Ca2 H2 Se1 in I4/mmm, at the lattice parameters of Sr2SeH2 by DFT (LDA) (remark: without LO-TO splitting) => top zone-centre optical mode 891 cm⁻¹
Al1 Hf4 in I4/m by hybrid DFT (HSE06) (remark: without LO-TO splitting) => top zone-centre optical mode 233 cm⁻¹
Ag1 Ge1 In1 O4 in I-4 by DFT (r2SCAN) (remark: without LO-TO splitting) => top zone-centre optical mode 794 cm⁻¹
Ca1 Lu1 Mg1 O6 W1 in Cm by DFT-PBEsol (remark: without LO-TO splitting) => top zone-centre optical mode 775 cm⁻¹